Computed values

| Crystal | Case | Method | Remark | ²⁷Al Fermi contact coupling A_iso [MHz] | ²⁷Al anisotropic hyperfine constant b (A∥ = a + 2b) [MHz] |
|---|---|---|---|---|---|
| w-AlN | Ge_Al–Ge_Al, charge -1, spin 1/2, about Cs symmetry, nucleus: Al with 4 N at 1.87 to 1.89 Å, 3.24 Å from the atom with the most spin, mean of 2 alike | PBEsol on HSE06 geometries | this charge is never the stable one; the isotropic part lacks core polarization | 11.8 | 1.53 |
| corundum (Al₂O₃) | Hᵢ–Ca_Al, charge +1, spin 1/2, about C1 symmetry, nucleus: Al with 6 O at 1.79 to 2.03 Å, 2.01 Å from the atom with the most spin | r2SCAN on HSE06 geometries | the isotropic part lacks core polarization | -11.9 | 0.63 |